Calculated properties

BeGeN₂ [#33] was studied in r²SCAN, where its bulk modulus B0 equals 208 GPa.
intermetallic ZrSn [#225] was studied in r2SCAN+rVV10, where its volume per atom equals 25 Å3/atom.
Mg2ZnAs2 [P3m1] was studied in HSE06, where its calculated bandgap equals 1.1 eV.
Within HSE06, Sr₂P₂S₆ [#14] is found to have a volume per atom of 24 Å3/atom.
Within r²SCAN, Ru3Al2Ge4 [Cmcm] is found to have a calculated density of 7.91 g/cm^3, a decomposition energy (negative if stable) of 110 meV/atom, a cohesive energy of 4.95 eV/atom and a DOS(EF) of 0.36 per eV per atom.
calcium-ferrite-type CaGa₂O₄ was studied in r²SCAN, where its E_form equals -2.5 eV/atom.
antifluorite magnesium stannide [#225] was studied in r²SCAN, where its E_form equals -0.3 eV/atom. Measurements on it find a formation enthalpy of -76.57 kJ/mol, or -0.2645 eV/atom (antifluorite, 300 K).
Within r²SCAN, V2ZnC [P63/mmc] is found to have a bulk modulus B0 of 176 GPa.
Rb4OBr2 [I4/mmm] was studied in HSE06, where its calculated bandgap equals 1.7 eV.
Mn2Fe3Ge [P2/c] was studied in r²SCAN, where its volume per atom equals 12 Å3/atom.
Within r²SCAN, intermetallic Ti₆PtAu [#200] is found to have a site magnetic moment (max.) of 0.28 Bohr magnetons, a magnetisation μ0M of 0.00 T, an absolute spin polarisation at the Fermi level of 0.00 % and an energy of the lowest non-ferromagnetic order relative to the ferromagnetic state of -7 meV per magnetic atom.
Ta4AlC3 [P63/mmc] was studied in derived from r2SCAN and from the RPA on formation and cohesion (on r2SCAN's orbitals), where its RPA formation energy minus that of the density functional equals -0.032 eV/atom.
Within r²SCAN, the (100) intermetallic Fe₂Co₃Al surface [#65] is found to have a γ_surf of 2.6 J m⁻².
InGa2AlO6 [P-1] was studied in the RPA on the bulk modulus (on r2SCAN's orbitals), where its B0 (RPA) equals 174.1 GPa.
CuTaO3 [R-3c] was studied in r2SCAN+U, where its magnetic moment equals 0.0 μB per atom.
NaCaCl3 [R-3] was studied in r2SCAN+rVV10, where its volume per atom equals 26 Å3/atom.